Calculated properties

Calculations on a dilute Ca solute in orthorhombic zirconium disilicide (Cmcm, orthorhombic) with r²SCAN (remark: it replaces Zr; with a chemical potential of -1.97 eV for the replaced atom) yield a solution energy E_sol (elemental solute reference) of -0.22 eV.
Calculations on a dilute Sr solute in cubic Ba₂Ir₃O₉ (I23, cubic) with r²SCAN (remark: it replaces Ba; with a chemical potential of -5.24 eV for the replaced atom) yield a solution energy E_sol (elemental solute reference) of -5.10 eV.
Calculations on dilute B_{Si} in hexagonal Mn₃Al₉Si (P6₃/mmc, hexagonal) with r²SCAN (remark: with a chemical potential of -0.37 eV for the replaced atom) yield a solution energy E_sol (elemental solute reference) of 0.86 eV.
Calculations on a dilute Cu solute in La3Ni13B2 (P6/mmm) with r²SCAN (remark: it replaces Ni; with a chemical potential of -0.13 eV for the replaced atom) yield a solution energy E_sol (elemental solute reference) of -0.17 eV.
Calculations on a dilute O solute on B's site in Sc2Rh5ZnB2 (P4/mbm) with r²SCAN (remark: with a chemical potential of -1.27 eV for the replaced atom) yield a solution energy E_sol (elemental solute reference) of -0.39 eV.
Calculations on a dilute Cu solute in GaTi3N2 (P63/mmc) with r²SCAN (remark: it replaces Ga; with a chemical potential of -0.75 eV for the replaced atom) yield a solution energy E_sol (elemental solute reference) of 0.52 eV.
Calculations on a dilute In solute in Heusler Co₂FeGe (Fm-3m, cubic) with r²SCAN (remark: it replaces Ge; with a chemical potential of -0.39 eV for the replaced atom) yield a solution energy E_sol (elemental solute reference) of 0.48 eV.
With r²SCAN, we obtain for a dilute Al solute in Ti2CN (P4/mmm) (remark: it replaces Ti; with a chemical potential of -2.06 eV for the replaced atom) a solution energy E_sol (elemental solute reference) of -0.02 eV.
With r2SCAN+rVV10, we obtain for a dilute Se solute in Cu2ZnGeTe4 (I-42m) (remark: it replaces Te; with a chemical potential of -0.14 eV for the replaced atom) a solution energy E_sol (elemental solute reference) of -0.44 eV.
With r²SCAN, we obtain for a dilute Ir solute in hexagonal La₁₀Si₈O₃ (P6/mmm, hexagonal) (remark: it replaces Si; with a chemical potential of -1.13 eV for the replaced atom) a solution energy E_sol (elemental solute reference) of -1.37 eV.
With r²SCAN, we obtain for a dilute Sn solute in CaLa2Mg3 (P4/mmm) (remark: it replaces Mg; with a chemical potential of -0.23 eV for the replaced atom) a solution energy E_sol (elemental solute reference) of -1.81 eV.
With r²SCAN, we obtain for a dilute Sb solute in hexagonal Hf₃Cu₄Si₂ (P-62m, hexagonal) (remark: it replaces Si; with a chemical potential of -1.57 eV for the replaced atom) a solution energy E_sol (elemental solute reference) of -0.25 eV.
With r²SCAN, we obtain for a dilute Co solute in AlB2-type TaB2 (P6/mmm) (remark: it replaces B; with a chemical potential of -0.46 eV for the replaced atom) a solution energy E_sol (elemental solute reference) of -0.96 eV.
Calculations on a dilute Si solute in tetragonal CaLaCo₄B₄ (P4/mmm, tetragonal) with r²SCAN (remark: it replaces B; with a chemical potential of -0.79 eV for the replaced atom) yield a solution energy E_sol (elemental solute reference) of -0.89 eV.
With r²SCAN, we obtain for a dilute Al solute in orthorhombic NbVP (Pnma, orthorhombic) (remark: it replaces P; with a chemical potential of -2.75 eV for the replaced atom) a solution energy E_sol (elemental solute reference) of -0.71 eV.
Calculations on a dilute Ba solute in Ag (Fm-3m) with r²SCAN (remark: it replaces Ag) yield a solution energy E_sol (elemental solute reference) of 1.02 eV, an enthalpy of solution at saturation of 2.07 eV, a volume change of 25.9 Å³ per solute atom and a strongest solute–vacancy binding energy among neighboring sites of 0.81 eV.
With r²SCAN, we obtain for a dilute In solute in Ti5NiSb3 (P63/mcm) (remark: it replaces Ni; with a chemical potential of -0.71 eV for the replaced atom) a solution energy E_sol (elemental solute reference) of 0.03 eV.
Calculations on a dilute Al solute in cubic ScPd₂Ga (Fm-3m, cubic) with r²SCAN (remark: it replaces Ga; with a chemical potential of -0.79 eV for the replaced atom) yield a solution energy E_sol (elemental solute reference) of -1.14 eV.
With r²SCAN, we obtain for a dilute Pt solute in Ti7TaN8 (Fm-3m) (remark: it replaces N; with a chemical potential of -2.33 eV for the replaced atom) a solution energy E_sol (elemental solute reference) of 3.94 eV.
Calculations on a dilute Al solute in orthorhombic ErPdAs (Pnma, orthorhombic) with r²SCAN (remark: it replaces Er; with a chemical potential of -3.15 eV for the replaced atom) yield a solution energy E_sol (elemental solute reference) of 0.50 eV.
With r²SCAN, we obtain for a dilute Mn solute in delta-tantalum(III) nitride (remark: it replaces Ta; with a chemical potential of -0.6 eV for the replaced atom) a solution energy E_sol (elemental solute reference) of -0.77 eV.
Calculations on a dilute Sc solute in B31 nickel monosilicide with r²SCAN (remark: it replaces Si; with a chemical potential of -0.31 eV for the replaced atom) yield a solution energy E_sol (elemental solute reference) of -0.20 eV.
Calculations on a dilute Hf solute in tetragonal dizirconium silicide (I4/mcm, tetragonal) with r²SCAN (remark: it replaces Zr; with a chemical potential of -0.32 eV for the replaced atom) yield a solution energy E_sol (elemental solute reference) of -0.24 eV.
Calculations on a dilute Sb solute in cubic LaIrSi (P2₁3, cubic) with r²SCAN (remark: it replaces Si; with a chemical potential of -1.7 eV for the replaced atom) yield a solution energy E_sol (elemental solute reference) of -1.20 eV.
Calculations on a dilute P solute in D03 Ta₃W with r²SCAN (remark: it replaces Ta; with a chemical potential of -0.01 eV for the replaced atom) yield a solution energy E_sol (elemental solute reference) of -0.59 eV.
With r²SCAN, we obtain for a dilute Rh solute in monoclinic Sc₅S₆ (C2/m, monoclinic) (remark: it replaces S; with a chemical potential of -3.11 eV for the replaced atom) a solution energy E_sol (elemental solute reference) of 0.52 eV.
With r²SCAN, we obtain for a dilute Ir solute in orthorhombic trinickel boride (Pnma, orthorhombic) (remark: it replaces Ni; with a chemical potential of -0.1 eV for the replaced atom) a solution energy E_sol (elemental solute reference) of 0.12 eV.
Calculations on a dilute Ru solute in ε-Cu₃Sn (Pmmn, orthorhombic) with r²SCAN (remark: it replaces Cu; with a chemical potential of 0.0 eV for the replaced atom) yield a solution energy E_sol (elemental solute reference) of 0.37 eV.
Calculations on a dilute Au solute in γ-titanium monoaluminide with r²SCAN (remark: it replaces Al; with a chemical potential of -0.74 eV for the replaced atom) yield a solution energy E_sol (elemental solute reference) of -1.01 eV.
Calculations on a dilute Si solute in orthorhombic TiCoAs (Pnma, orthorhombic) with r²SCAN (remark: it replaces As; with a chemical potential of -1.48 eV for the replaced atom) yield a solution energy E_sol (elemental solute reference) of -1.61 eV.
Calculations on a dilute Mn solute in famatinite Cu3SbS4 (I-42m) with r²SCAN (remark: it replaces Sb; with a chemical potential of -0.85 eV for the replaced atom) yield a solution energy E_sol (elemental solute reference) of -2.36 eV.
With r²SCAN, we obtain for a dilute Ba solute in orthorhombic Mn₂CoGe (Imm2, orthorhombic) (remark: it replaces Mn; with a chemical potential of -0.17 eV for the replaced atom) a solution energy E_sol (elemental solute reference) of 4.45 eV.